We ran LAK with a full core hole on r2SCAN geometries on an O atom (neighbours Ga at 1.82 Å (which has 4 O), Zn at 1.94 Å (4 O), Zn at 1.96 Å (4 O)) in Ga-Zn-O in the amorphous phase (Ga:Zn at. ratio 1:2) (quenched sample no. 4, free of defects, convolved with a 1 eV broadening function, energies calibrated on the observed peak of ZnO) (remark: such values missed their lab check; a learned potential made the glass) and found that its oxygen K-edge photoabsorption onset (defined by σ reaching 0.25 Mb) is 531.80 eV, its O K-edge XAS centroid (528–548 eV) is 538.59 eV, its energy position of peak 1 of 3 in the O K-edge X-ray absorption near-edge structure is 534.0 eV, its energy position of oxygen K-edge XANES peak 2 of 3 is 538.8 eV and its photon energy at the 3rd of 3 O K-edge absorption maxima is 541.9 eV.